| Crystal | Symmetry | Theory | Remark | Formation energy from the elements [eV/atom] |
|---|---|---|---|---|
| Ti4NbS5Se5 | P3m1, No. 156 | DFT-HSE06 | doubtful: it includes the strain energy of another functional's geometry | -1.30 |
| Al2Ga2Sb3As | P3m1, No. 156 | DFT-r2SCAN | - | -0.30 |